Computed values

Calculations on Sb substituting for Pb (site 2 of 2) in Pb3CdS4 (Pmmm) (16.7% Sb) with DFT-PBE yield a lattice parameter a of 4.106 Å, a unit cell dimension b of 5.910 Å, a lattice constant c of 8.299 Å, a mean dopant-site bond length (CN = 6) of 2.813 Å and a lattice volume change on a per-atom basis of -1.465 %. With DFT-PBEsol, we obtain for InAlAsSb (P3m1) a lattice parameter a of 4.293 Å, a lattice constant c of 7.139 Å, a density of 4.932 g/cm³, a nearest-neighbor distance averaged over all atoms of 2.611 Å and an Al–neighbour distance averaged over the 4 closest atoms of 2.593 Å. Calculations on Se substituting for Cl in Cs2AgYCl6 (I4/mmm) (1 in 18) with DFT-PBEsol yield a lattice parameter a of 7.450 Å, a lattice constant c of 10.71 Å, a mean dopant-site bond length (CN = 2) of 2.639 Å and a lattice volume change on a per-atom basis of 0.800 %. Calculations on W4SeTe7 (Cm) with r²SCAN+rVV10 yield a lattice parameter a of 28.91 Å, a unit cell dimension b of 3.508 Å and a lattice constant c of 6.073 Å. With DFT-PBEsol, we obtain for an Al substitutional on Zn in MgZnO2 (P3m1) (1 in 9) a lattice parameter a of 3.265 Å, a lattice constant c of 5.144 Å, a mean dopant-site bond length (CN = 4) of 1.805 Å and a lattice volume change on a per-atom basis of 0.123 %. Calculations on Ge3Si (P3m1) with DFT-PBE yield a lattice parameter a of 4.012 Å and a lattice constant c of 6.591 Å. Calculations on Sb substituting for Si (site 1 of 2) in 4H-SiC (P63mc) (1 in 16) with DFT-r2SCAN yield a lattice parameter a of 3.111 Å, a lattice constant c of 10.16 Å, a mean dopant-site bond length (CN = 4) of 2.061 Å and a lattice volume change on a per-atom basis of 3.014 %. Calculations on GeSiO4 (P2_1) with DFT-r2SCAN yield a lattice parameter a of 4.951 Å, a unit cell dimension b of 8.370 Å, a lattice constant c of 5.095 Å, a density of 2.962 g/cm³, a nearest-neighbor distance averaged over all atoms of 1.632 Å and a β (conventional cell) of 119.0 degrees. With PBE+D3(BJ), we obtain for NbMoSe3Te (P3m1) a lattice parameter a of 3.389 Å, a lattice constant c of 12.92 Å, a density of 7.150 g/cm³, a nearest-neighbor distance averaged over all atoms of 2.592 Å and a Te–neighbour distance averaged over the 3 closest atoms of 2.772 Å. With DFT-r2SCAN, we obtain for a Ni substitutional on Co in H4CoO2Cl2 (C2/m) (1 in 4) (remark: doubtful: two programs disagree under PBEsol) a lattice parameter a of 7.300 Å and a lattice volume change on a per-atom basis of -0.893 %. Calculations on Ag substituting for Os in Os (P63/mmc) (under +1.5% of biaxial strain in the (0001) plane, 2.78% Ag) with DFT-PBEsol yield a lattice parameter a of 2.771 Å, a lattice constant c of 4.289 Å, a mean dopant-site bond length (CN = 12) of 2.770 Å and a lattice volume change on a per-atom basis of 0.290 %. Calculations on a S substitutional on N (next to 1 Hf, 3 Ti and 2 Zr) in HfZr2Ti3N6 (Cm) (8.33% S) with DFT-r2SCAN yield a lattice parameter a of 13.85 Å, a unit cell dimension b of 3.173 Å, a lattice constant c of 6.323 Å, a mean dopant-site bond length (CN = 6) of 2.428 Å and a lattice volume change on a per-atom basis of 4.585 %. With DFT-PBEsol, we obtain for SiSn (Amm2) a lattice parameter a of 4.245 Å, a unit cell dimension b of 8.430 Å, a lattice constant c of 11.97 Å, a density of 4.551 g/cm³, a nearest-neighbor distance averaged over all atoms of 2.501 Å and a shortest distance between non-H atoms of 2.382 Å. Calculations on a Te substitutional on S (site 4 of 7) in Sn4S7Se (P1) (1 in 14) with PBE+D3(BJ) yield a lattice parameter a of 3.719 Å, a unit cell dimension b of 6.438 Å, a lattice constant c of 12.39 Å, a mean dopant-site bond length (CN = 3) of 2.864 Å and a lattice volume change on a per-atom basis of 2.902 %. In the lab, InTe (I4/mcm) shows a = 8.44, c = 7.2 Å (tetragonal) and a density of 6.29 g/cm³ (tetragonal). Calculations on InTe (I4/mcm) with DFT-PBEsol yield a lattice parameter a of 8.332 Å, a lattice constant c of 7.051 Å, a density of 6.579 g/cm³, a nearest-neighbor distance averaged over all atoms of 2.998 Å and an In–neighbour distance averaged over the 4 closest atoms of 3.169 Å. With DFT-PBE, we obtain for Sc4InN5 (C2/m) a lattice parameter a of 10.64 Å, a unit cell dimension b of 3.225 Å and a lattice constant c of 7.871 Å.